{"compound": "single rhodium atom on the (110) face of iridium", "method": "transition-state theory on PBEsol", "remark": "the same calculation in r2SCAN+rVV10 missed its lab check on barriers; the prefactor is assumed, and may be tenfold off", "rate per path of exchange with a surface atom (25 °C) [s⁻¹]": 8.9e-11, "rate per path of exchange with a surface atom (100 °C) [s⁻¹]": 2.5e-06, "rate per path of exchange with a surface atom (250 °C) [s⁻¹]": 0.30, "rate per path of exchange with a surface atom (400 °C) [s⁻¹]": 190}